First-principles data

- SnTiS2 (No. 166), neutral vacant tin site (Va(Sn)), Sn-rich: r2SCAN formation enthalpy 0.30 eV
- Bi2Au (No. 205), neutral vacant bismuth site (Va(Bi)), Bi-rich: r2SCAN+rVV10 formation enthalpy 1.23 eV
- Al2Zn3Se6 (No. 5), neutral vacant selenium site (Va(Se)), Se-rich: r2SCAN+rVV10 formation enthalpy 3.44 eV
- Ga2GeTe (No. 122), neutral vacant tellurium site (Va(Te)), Te-rich: HSEsol formation enthalpy 3.42 eV
- Ag2CdC2O6 (No. 148), neutral vacant oxygen site (Va(O)), O-rich: HSE06 formation enthalpy 3.53 eV
- V2MnBaNa2O8 (No. 147), neutral vacant oxygen site (Va(O)), O-rich: r2SCAN+U formation enthalpy 5.22 eV
- InSb2Se3 (No. 164), neutral vacant selenium site (Va(Se)), Se-rich: r2SCAN+rVV10 formation enthalpy 1.58 eV
- In3CdAsTe4 (No. 1), neutral vacant tellurium site (Va(Te)), Te-rich: r2SCAN+rVV10 formation enthalpy 1.98 eV
- CuGePS (No. 29), neutral vacant copper site (Va(Cu)), Cu-rich: r2SCAN formation enthalpy 0.79 eV
- Zr4ScN4 (No. 87), neutral vacant nitrogen site (Va(N)), N-rich: r2SCAN formation enthalpy 3.93 eV
- half-Heusler PdScSb (No. 216), neutral vacant palladium site (Va(Pd)), Pd-rich: r2SCAN formation enthalpy 1.73 eV
- alpha-aluminium oxide, neutral vacant aluminum site (Va(Al)), Al-rich: r2SCAN formation enthalpy 13.03 eV